Computed values

1. La6O24Sr5Ta4 (space group C2/c): r²SCAN electrons per atom (filled shells, O 2p) 4.9, band centre from the valence band top (filled shells, O 2p) -1.73 eV
2. tungsten thiotetrachloride (space group P-1): r2SCAN + SOC r2SCAN gap with the coupling 1.98 eV
3. Ca2CuPdSb2 (space group P-6m2): r²SCAN elastic constant (C11) 133 GPa, elastic constant (C12) 72.4 GPa, elastic constant (C13) 26.7 GPa, elastic constant (C33) 68.0 GPa, elastic constant (C44) 25.1 GPa
4. EuO7Si2Th (space group C2): r²SCAN net magnetic moment 0.64 μB per atom
5. MnH2C6O4S (space group C2/c): r2SCAN+rVV10 mean electron effective mass 7.30 electron masses
6. Cs2TcP2 (space group Ibam): r2SCAN+rVV10 states at the Fermi level 0.59 per eV per atom
7. ordered Ba0.8Sr0.2 (space group R-3m): r²SCAN plasma frequency 1.84 eV, rms Fermi velocity 3.34 ×10⁵ m/s, resistivity times mean free path 51.9 ×10⁻¹⁶ Ω m², lowest plasma frequency 1.78 eV, highest plasma frequency 1.95 eV, resistivity times mean free path along best axis 47.7 ×10⁻¹⁶ Ω m²
8. O11PbTa2V2 (space group R-3m): r²SCAN mean Bader basin volume (Pb) 21.2 Å³, mean Bader basin volume (Ta) 9.1 Å³, mean Bader basin volume (V) 7.7 Å³, mean Bader basin volume (O) 16.3 Å³
9. HfPdSe2 (space group P2_1/c): r2SCAN+rVV10 mean Bader basin volume (Pd) 19.1 Å³, mean Bader basin volume (Hf) 13.3 Å³, mean Bader basin volume (Se) 30.2 Å³
10. MnNiTe4 (space group P2/m): r2SCAN+rVV10 sizes of spin moments (with spin-orbit coupling, Ni) 0.20 μB, sizes of spin moments (with spin-orbit coupling, Mn) 3.64 μB, net spin moment (with spin-orbit coupling) 3.35 μB per formula unit
11. Br6Cs2Th (space group P-3m1): HSE computed least direct gap 5.25 eV, computed band gap with spin-orbit coupling 5.16 eV, computed least direct gap with spin-orbit coupling 5.16 eV
12. CaAgSn2 (space group Cmcm): r²SCAN width of hyperbolic range 0.00 eV, mean interband ε2 from 800 to 2500 nm 29